Calculated properties

When gaseous IrO4 (name: iridium tetroxide) is calculated with G0W0@ωB97X-D3(BJ)//ωB97X-D3(BJ) (remark: not checked against measurements), the binding energy of occupied level 13, counted from the highest, with levels of like energy grouped is 31.2 eV.
We ran r2SCAN on zinc-doped AlSb (F-43m) with a dopant concentration of 2.7×10²⁰ atoms/cm³ (1.56% of the aluminum replaced) (periodically repeated neutral impurity, at the pure host's r2SCAN+rVV10 lattice constants, SOC not included) (remark: the same calculation in HSE06 missed its lab check) and found that its calculated change in E_g on adding as many holes to the undoped host in jellium is 0.009 eV, its optical effective mass for the same hole doping modelled by a uniform neutralising background instead of dopants is 0.401 m0 and its unscreened plasma frequency ħω_p (undoped host, same hole density, compensating jellium) is 0.959 eV.
We ran LAK on r2SCAN geometries on an O atom (bonded to 1 Ga and 3 Zn; 3.76 Å from the defect) at an O vacancy holding one H (charge -1; as H on metal; the missing O was bonded to 1 Ga and 2 Zn; nearest metals Zn at 1.3 Å, Zn at 2.0 Å, Ga at 2.7 Å, Ga at 3.2 Å and Ga at 3.4 Å) in amorphous Ga-Zn oxide (Ga:Zn = 1:2) (remark: such values missed their lab check; a learned potential made the glass; metals trap two of the electrons, and in HSE06 such forms are almost never as stable as charge +1) and found that its ¹⁷O QCC (C_Q) is -2.42 MHz.
When an ordered monolayer of the amine C4H11N (R-NH2 → RNH2*, R = butyl) on clean Cu(110) (Γ = 3.72 molecules nm⁻², 1/cell) is calculated with rev-vdW-DF2 (remark: this kind of calculation missed its lab check; such changes were mostly too negative; a thicker slab binds a little more weakly), the ΔWF upon coating is -2.09 eV.
When vacancy-mediated lithium diffusion in Mo2C (space group Pbcn) (replacing molybdenum, paired with a molybdenum vacancy, axes a < c < b, rich limits from the pure elements or spontaneous vacancy formation, competing compounds not considered) is calculated with optB86b-vdW on r2SCAN geometries (remark: the same calculation in r2SCAN missed its lab check; diffusion in real samples may be far faster), the activation energy of diffusion with equilibrium vacancies, Mo-rich is 5.36 eV and the activation energy of diffusion with equilibrium vacancies, C-rich is 5.08 eV.
When a zirconium dopant on a hafnium site in ferroelectric orthorhombic HfO2 (-1 charge state, S = 1/2, symmetry close to C1) is calculated with PBEsol on HSE06 geometries (remark: the electron may be partly the host's own), the net unpaired spin on all hafnium atoms combined is 0.31 electrons, the net unpaired spin on all oxygen atoms combined is 0.33 electrons and the net unpaired spin on all zirconium atoms combined is 0.36 electrons.
When substitutional cadmium in diamond (C) (charge 0, spin 1, about C3v symmetry, nucleus: Cd with 12 C at 1.89 to 2.57 Å, part of the defect, 1.92 Å from the atom with the most spin) is calculated with DD-PBE0 on HSE06 geometries (remark: the isotropic part lacks core polarization), the isotropic hyperfine parameter a(¹¹¹Cd) is 335 MHz and the ¹¹¹Cd dipolar hyperfine constant A_dip (A∥ = A_iso + 2A_dip) is 81.6 MHz.
When Sc-doped m-HfO2 (P21/c), 6.25 cat% Sc, with 1.56% compensating O vacancies (coherent with the (111) plane of the polar phase at -1% biaxial strain, in its own most stable orientation, one SQS supercell (Hf30Sc2O63)) is calculated with HSE06 on r2SCAN+rVV10 geometries (remark: not checked against measurements; the monoclinic phase is strongly distorted), the ΔE relative to the polar Pca2_1 film is -6.8 meV per formula unit.
When the etch step *TaOCl2 + *Cl → TaOCl3(g) (the Ta is an adatom, and takes Cl from the terrace) on Ta(110) with a terrace Cl density of 4.9 per nm² (in-plane supercell area: 1.23 nm2) is calculated with transition-state theory on RPBE//r2SCAN+rVV10 (remark: not checked against measurements; a higher saddle may lie on the way; the products lie above the transition state), the log10 of the rate constant for crossing the barrier (in s⁻¹) at 25 °C is 3.4, the log10 of the rate constant for crossing the barrier (in s⁻¹) at 250 °C is 7.5 and the log10 of the rate constant for crossing the barrier (in s⁻¹) at 600 °C is 9.7.
We ran HSE06 on Si on P's site in InAl3P4 (space group P-43m) (an ordered alloy) (remark: not checked against measurements) and found that its maximum stable charge state is 1 e and its lower limit of the stable charge states is -1 e.
When a complex of one oxygen vacancy and 2 hydrogen atoms near the interface of orthorhombic-phase Hf0.5Zr0.5O2(100) on amorphous Al2O3 (depth in a-Al2O3 = 0.0 Å, relative to interface 1) is calculated with HISS (remark: one site in one model; shallow levels aren't counted; the passivant doesn't stay bonded at the defect; a nearby site is lower; a lower state of another sort isn't counted; its depth differs with its charge), the stable charge state with the Fermi level at the VBM of orthorhombic Hf0.5Zr0.5O2 is 4 e and the lowest-formation-energy charge state at the CBM of orthorhombic Hf0.5Zr0.5O2 is -2 e.
When non-polar orthorhombic (Pbcn) HfO2 with N on 3.12% of the anion sites and H on 3.12% of the anion sites (Hf32O60N2H2 supercell, cell shape and volume relaxed to zero stress) is calculated with r2SCAN+rVV10, the N effective coordination number is 3.0 and the mean interatomic distance from N to its bonded neighbors is 2.022 Å.
We ran r2SCAN on vacancy-mediated palladium diffusion in Hf (space group P63/mmc) (substitutional on the Hf site, paired with V_Hf) (remark: this method missed its lab check on differences between solutes) and found that its E_a for diffusion, equilibrium c_v is 3.20 eV and its diffusion activation energy at constant vacancy concentration is 0.68 eV.
When thermal ALD of Rh on Rh(211) from Rh(hfac)(CO)2, then N2H4 (doses: 10 Pa for 2 s then 100 Pa for 10 s, with 5 s purges, hfac: hexafluoroacetylacetonate) is calculated with a mean-field microkinetic model on r2SCAN+rVV10//rev-vdW-DF2 (worse than guessing on published processes) (remark: this model missed its lab check; every site acts as a step edge in the model; the precursor already loosens a ligand as it lands; the model has no sink for the precursor's carbon, so any that stays limits growth; the slab's lower magnetic state isn't used; no growth of Rh, with solid C favoured; that may be false, as this functional puts deposition too far uphill), the net growth per cycle (GPC) of Rh at 100 °C is 0.012 atoms/nm² and the net growth per cycle (GPC) of Rh at 200 °C is 0.00 atoms/nm².
When wurtzite AlN with Mg on 12.5% of the cation sites and Hf on 12.5% of the cation sites, with the dopants filling adjacent basal planes in turn (stress-free, Al36Mg6Hf6N48 cell, lowest unconstrained path found for polarization reversal in 48 formula units) is calculated with HSE06 on r2SCAN+rVV10 geometries (remark: not checked against measurements), the energy barrier for polarization reversal is 76.1 meV per formula unit.
When the reaction WO2(C2H5)Cl* + H* → WO2Cl* + C2H6* on W(110) is calculated with harmonic transition-state theory on optB88-vdW//rev-vdW-DF2 (remark: the same calculation in rev-vdW-DF2 missed its lab check on barriers), the log10 of the site-normalized forward rate constant in s⁻¹ at unit coverages, 200 °C is -3.5, the log10 of the site-normalized forward rate constant in s⁻¹ at unit coverages, 300 °C is -0.6, the log10 of the site-normalized forward rate constant in s⁻¹ at unit coverages, 400 °C is 1.5 and the log10 of the reverse reaction rate per site in s⁻¹ at unit coverages and 300 °C is 0.6.
We ran LAK on r2SCAN geometries on an O atom (bonded to 3 In; 3.12 Å from the defect) at an O vacancy holding one H (charge -1; as H on metal; the missing O was bonded to 4 In; nearest metals In at 2.0 Å, In at 2.3 Å, In at 2.3 Å, In at 2.3 Å and In at 3.6 Å) in In-Ga-O in the amorphous phase (In:Ga at. ratio 3:1) (remark: such values missed their lab check; a learned potential made the glass; it may ionize in a larger cell; metals trap two of the electrons, and in HSE06 such forms are almost never as stable as charge +1) and found that its ¹⁷O QCC (C_Q) is 4.25 MHz.
We ran PBE0-D3(BJ) on r2SCAN+rVV10 geometries on the reaction Hf-O + HBr → Hf-Br + H-O of one molecule with one Hf-O bond in Hf2Si2O5N2 glass (on average for 3 bonds taken as representative) (remark: the same calculation in r2SCAN+rVV10 missed its lab check on reaction energies; a learned potential made the glass; the search is unsure in glasses with a metal; many such bonds gave no path; at some sites the attacked bond doesn't fully break) and found that its reaction energy ΔE referenced to the isolated molecule and the bare glass, negative if favorable is 1.31 eV.
We ran BEEF-vdW on rev-vdW-DF2 geometries on an ordered monolayer of the carboxylic acid C13H26O2 (R-COOH → RCOO* + ½ H2, R = dodecyl) on clean Ti(0001) (remark: this kind of calculation missed its lab check; r2SCAN+rVV10's magnetism here may be an artefact; at one density or more, a carboxylate has bent over, and binds through its carbon too; at one density or more, without spin, though the layer may be magnetic) and found that its SAM packing density with the lowest energy per adsorbate (3.85 vs 4.49 vs 5.39) is 3.85 molecules/nm².
We ran ωB97M-V//ωB97X-D3(BJ) on gaseous Rh(OH)3F3 and found that its spin multiplicity M of the ground electronic state is 4.
We ran r2SCAN+rVV10//rev-vdW-DF2 on the reaction AlH3(N(CH3)3)* → AlH2(N(CH3)3)* + H* on Al/Ni-terminated NiAl(110) precovered with 3.0 (EtCp) per nm² (periodic surface cell of 1.64 square nanometres) (remark: the same calculation in rev-vdW-DF2 missed its lab check on clean surfaces' barriers) and found that its activation energy from the adsorbed reactant is 0.18 eV.
We ran collision-limit rate theory on PW6B95-D3(BJ)//ωB97X-D3(BJ) on the protonolysis reaction RuH2Cl2(g) + H2(g) → RuH3Cl(g) + HCl(g) (remark: the same calculation in ωB97M-V missed its lab check on rates; no saddle was found, and the real rate may be far lower; a species has a lower, rearranged form; the pair may lose H2 instead; needs a change of spin, so may be far slower; a species is a high-lying singlet, not what would really form) and found that its log10 of the upper-bound rate coefficient in cm³/(molecule·s) at the high-pressure limit (HPL) for the singlet route at 100 °C is -23.9, its log10 of the upper-bound rate coefficient in cm³/(molecule·s) at the high-pressure limit (HPL) for the singlet route at 200 °C is -20.6, its log10 of the upper-bound rate coefficient in cm³/(molecule·s) at the high-pressure limit (HPL) for the singlet route at 300 °C is -18.4 and its log10 of the upper-bound rate coefficient in cm³/(molecule·s) at the high-pressure limit (HPL) for the singlet route at 400 °C is -16.9.
We ran ωB97M-V//ωB97X-D3(BJ) on gaseous Ni(Me-amd)(SiH3) (Me-amd: N,N'-dimethylacetamidinate) (remark: the singlet is spin-contaminated, so the true gap may be twice this) and found that its singlet–triplet gap (E_S − E_T) is 24.5 kJ mol⁻¹.
When Al(CH3)2 adsorbed on Al-terminated γ-TiAl(110) precovered with 4.4 N(CH3)2 per nm² (periodic surface cell of 1.37 square nanometres) is calculated with rev-vdW-DF2 (remark: this method missed its lab check on clean surfaces; the layer rearranges into a higher form than its reference, and a lower one may exist), the formation energy w.r.t. Al(s) + CH4(g) + H2(g) is 0.87 eV.
When an O atom (bonded to 3 In; 3.27 Å from the defect) at interstitial H (charge -1; as H on metal; nearest metals Ga at 1.6 Å, In at 2.9 Å, In at 3.1 Å, Zn at 3.2 Å and In at 3.3 Å) in In-Ga-Zn oxide (amorphous, 10:1:1 metal atomic ratio) is calculated with r2SCAN (remark: such values missed their lab check; a learned potential made the glass; the structure isn't a minimum in HSE06; usually not the lowest form at this charge), the ¹⁷O QCC (C_Q) is 5.74 MHz and the asymmetry η_Q of the quadrupole coupling tensor is 0.13.
We ran HSE06 on r2SCAN geometries on substitutional W on the Si site at a perfect 60° dislocation in Si (space group Fd-3m) (Burgers vector 1/2⟨110⟩, line along ⟨110⟩, glide plane (111), core structure: glide set, with a 5/7 ring and its core atoms paired along the line, one defect per 15.4 Å of line) (remark: not checked against measurements) and found that its ground-state charge of the core-segregated defect with E_F at the middle of the band gap is 0.00 e, its thermodynamically stable defect charge state in bulk, midgap Fermi level is 0.00 e, its +1/0 charge-state transition energy at the dislocation core, referenced to the bulk valence band edge is 0.56 eV and its ε(0/-1) − E_VBM in the bulk is 1.11 eV.
When Mn_i migration in Ta4N5 (space group I4/m) is calculated with RPBE on r2SCAN geometries, the magnetic moment of the manganese atom in the minimum-energy configuration is 3.68 Bohr magnetons.
We ran r2SCAN+rVV10 + harmonic transition-state theory on an O vacancy near the interface of an amorphous Al2O3 layer on a WSe2 monolayer (1.7 Å into the amorphous Al2O3 from interface 1, total charge +2, reaction: H in the O vacancy + H on a nearby anion → the vacancy + H2) (remark: one path at one site in one model; may include a change elsewhere in the stack; a higher saddle may be missing; an end point may not be fully relaxed; more than one step, with one saddle converged; the reactants have a lower arrangement; only H's modes are counted, with one too many at the saddle; no tunnelling; not checked against measurements) and found that its deuterium kinetic isotope effect (k_H/k_D) on the forward rate constant at 125 °C is 0.8 and its deuterium kinetic isotope effect (k_H/k_D) on the forward rate constant at 400 °C is 0.9.
When a Hf atom (bonded to 6 O at 1.98 to 2.41 Å and 2 F at 2.09 to 2.35 Å; bonded to the added F; 1.4 Å into the orthorhombic Hf0.5Zr0.5O2 from the interface) at an O vacancy with added 2 F (charge +2; 0.3 Å into the orthorhombic Hf0.5Zr0.5O2 from the interface) in a stack of (100)-oriented orthorhombic Hf0.5Zr0.5O2 on amorphous SiO2 is calculated with PBEsol ΔSCF on HSE06 geometries (remark: atoms' shifts narrowly missed their lab check; one small model of the interface; the alloy is an ordered stand-in; the defect has rebonded away from its first site; the frozen core made Hf's shifts 21% too large in test molecules), the Hf 4f XPS shift relative to the mean line of pristine orthorhombic Hf0.5Zr0.5O2 is 1.23 eV, the ground-state part of the Hf 4f core-level binding-energy shift vs. the average line in pristine orthorhombic Hf0.5Zr0.5O2 is 1.09 eV and the final-state binding-energy shift ΔE_final of Hf 4f w.r.t. the interior average of defect-free o-phase Hf0.5Zr0.5O2 is 0.14 eV.
When the removal of one surface atom as H2O(g) on initially clean bixbyite Y2O3(111) after adsorption of 1.5 HBr/nm² (in-plane supercell area: 1.94 nm2) is calculated with rev-vdW-DF2//r2SCAN+rVV10 (remark: not checked against measurements; an upper bound), the energy of removal at the most favourable site found, using surface ligands where any are needed is 3.22 eV.
When an F atom (in C5H2F5O2; bonded to C; one of 4 alike) of reacted hexafluoroacetylacetone (enol) (split into C5H2F5O2 (on Al and N) and F (on Al)) on bare AlN(10-10) surface (adsorption density 1.08 nm⁻²) is calculated with r2SCAN+rVV10 (remark: other products may be lower), the d_F-C is 1.31 Å and the perpendicular height above the outermost heavy atom of the adsorbate-free substrate is 3.8 Å.
We ran r2SCAN on beryllium interstitial at the In-core 30-degree Shockley partial in InP (space group F-43m) (Burgers vector 1/6⟨112⟩, line along ⟨110⟩, glide plane (111), core structure: glide set, with its core atoms paired along the line, one defect per 16.7 Å of line) and found that its shortest interatomic distance to Be at the core in charge state +2 is 2.14 Å, its Löwdin charge on Be at the dislocation core in charge state +2 is 1.36 e, its distance from the dislocation core center to the most stable site, q = +2 is 0.9 Å and its Voronoi excess volume, before segregation, of its most favourable core site at charge +2 is 2.4 %.